DFT results

* L12 TiPd3 in Pm-3m, As substituting for Pd, 1 in 24: N12 N(E) within ~0.4 eV of EF 1.007 states/eV per atom
* Ti-Ga compound TiGa2 in I41/amd, (001)-oriented surface, slab thickness = 6.0 Å: OFR2 vacuum work function 4.15 eV
* calcium manganese gallium germanide (Ca3MnGa3Ge2), film, in (10-10) orientation,, thickness ≈ 12 Å, indices referred to the ordered cell, Mg substituted for the outermost Ca: PBEsol+DMFT calculated bandgap 0.00 eV
* Ba4SbTe2Br in I4/mmm: MACE-MPA-0 (machine-learned potential) wavenumber of the lowest-lying optical phonon at the Brillouin zone centre (negative if imaginary) 40.63 1/cm
* (311) diamond cubic elemental silicon surface in Fd-3m, 16.4 Å thick hydrogen-passivated film: DFT (r2SCAN) electron affinity (EA) 3.81 eV
* SnCaAs2O8 in C2/m, neutral Ca vacancy defect, 48-site supercell, all Δμ = 0 relative to the elemental phases: DFT (r2SCAN) E_f 11.43 eV
* calcium magnesium sulfide (Ca2MgS3) in P-3m1: r2SCAN+D3(BJ) calculated largest energy gap near the Fermi level 2.971 eV, calculated E_LUMO − E_HOMO 2.971 eV
* PoHgSe2 in C2/m, 2D form, 4L: MGGAC electron effective mass m* 0.30 m0
* barium strontium oxide (BaSr3O8) in Immm: DFT-PBEsol enthalpy of formation -1.96 eV per atom
* Ga5In3P2As6 in P1, Pb-on-Ga substitution (site 1 of 5), sublattice concentration 1/10: PET-OMat-S (machine-learned potential) substitution energy 1.20 eV
* gold tin antimonide (AuSn4Sb2) in C2/m, (100)-oriented surface, slab thickness = 5.9 Å: DFT-PBEsol surface energy 0.23 J/m2
* Co-Ni-In compound Co4NiIn5 in P4/mmm: DFT (r2SCAN) net spin moment 0.34 Bohr magnetons per atom
* MoTlOI4 in P1: PBEsol+DMFT (remark: not the ground state) largest persistent d-electron local moment in the paramagnet 0.916 μB, largest unscreened (instantaneous) d-shell local moment 1.794 μB
* Ca-In-Ir-Sn compound CaIn2Ir4Sn4, film, in (001) orientation,, thickness ≈ 14 Å, indices referred to the ordered cell, Ga substituted for the outermost Sn: DFT-PBEsol mean nearest-neighbor separation 2.607 Å, thickness between the outermost atoms 13.04 Å, nearest-neighbour separation between a substitutional atom and the host film 2.486 Å
* potassium rhodium selenide (KRhSe2) in P-3m1, (10-10)-oriented surface, slab thickness = 6.6 Å: DFT (r2SCAN) E_vac − E_VBM 4.55 eV
* scandium cobalt tin germanide (ScCo4Sn2Ge4) in I-42m, (001)-oriented surface, slab thickness = 8.3 Å: DFT-PBEsol calculated bandgap 0.00 eV
* zirconium rhodium phosphide (ZrRhP) in Pnma, Au-on-Rh substitution, sublattice concentration 1/8: DFT (r2SCAN) N(E) within ~0.4 eV of EF 0.393 states/eV per atom
* cesium sodium copper phosphide (CsNaCuP) in P21/m: MACE-MPA-0 (machine-learned potential) G_VRH 9.00 GPa, VRH Young's modulus 23.63 GPa, Voigt-Reuss-Hill Poisson ratio ν_VRH 0.313, speed of sound (longitudinal, polycrystalline) 3.023 km s⁻¹, speed of sound (shear waves, polycrystal) 1.577 km s⁻¹, Debye characteristic temperature from elastic data 171.5 K
* SiSbSe3, 2D form: HISS+SOC electron affinity (EA) 4.18 eV
* Sc-Zr-Ru compound Sc4ZrRu5 in P4/mmm: MS1 (remark: doubtful: it includes the strain energy of another functional's geometry) enthalpy of formation -0.58 eV per atom
* scandium aluminum niobium oxide (ScAlNb2O8) in Cm, neutral native Nb interstitial, 36-atom supercell: DFT-PBEsol (remark: doubtful: the moment doesn't fit the electron count, so bands are partly filled on this k-mesh) total spin magnetic moment of the cell 0.845 μB, max. atomic spin moment ms 0.125 μB
* yttrium ruthenium silver carbide (Y2RuAgC) in P4/mmm, Zr-on-Y substitution, sublattice concentration 1/12: DFT-PBEsol substitution energy 0.24 eV
* Fe-Ir-Rh-Pt compound Fe2Ir2Rh2Pt3 in Cm: TM (remark: not the ground state; doubtful: it includes the strain energy of another functional's geometry) Fe2Ir4Pt3–Fe2Rh4Pt3 mixing energy (C2/m endmembers as reference) -0.564 meV/atom
* YBiSe in P4/nmm, (100) surface, 6.3 Å film: AM05 (remark: doubtful: it includes the strain energy of another functional's geometry) surface energy 0.74 J/m2